DFT (r2SCAN) predicts that Ge2Si2Sr3 (space group Immm) has an average Bader volume per Sr atom of 20.9 Å3, an average Bader volume per Ge atom of 34.4 Å3 and an average Bader volume per Si atom of 25.8 Å3.
r2SCAN+U+rVV10 predicts that Cs2MnGeBr6 (space group Fm-3m) has an average Bader volume per Cs atom of 37.9 Å3, an average Bader volume per Mn atom of 12.1 Å3, an average Bader volume per Ge atom of 16.9 Å3 and an average Bader volume per Br atom of 36.2 Å3.
r2SCAN+U gives MgV5O12 (space group P1) an average Bader volume per Mg atom of 4.8 Å3, an average Bader volume per V atom of 7.7 Å3 and an average Bader volume per O atom of 16.1 Å3.
DFT (r2SCAN) predicts that AgHfO5P (space group C2/c) has an average Bader volume per Ag atom of 19.7 Å3, an average Bader volume per Hf atom of 10.0 Å3, an average Bader volume per P atom of 2.8 Å3 and an average Bader volume per O atom of 14.5 Å3.